At the HSE06 (relaxed in HSE06) level, amorphous gallium zinc oxide (1:1 Ga:Zn) with one O replaced by Cl (remark: a learned potential made the glass; not checked against measurements) shows a width (standard deviation) of the distribution over sites of V_O filling energies (from half a molecule of Cl₂, charge going from 0 to +1, EF = E_CBM) of 0.46 eV and a width (standard deviation) of the distribution over sites of V_O filling energies (from half a molecule of Cl₂, charge going from +2 to +1, EF = E_CBM) of 0.50 eV.